| Crystal | Symmetry | System | Functional | Density of states N(E) averaged over approximately EF ± 0.4 eV [states/eV per atom] |
|---|---|---|---|---|
| Pt5Ru | Cmmm | - | LDA (VWN) | 1.481 |
| AlGaMg2Pt2 | P-6m2 | 1 + 1 superlattice | HSE12 | 0.236 |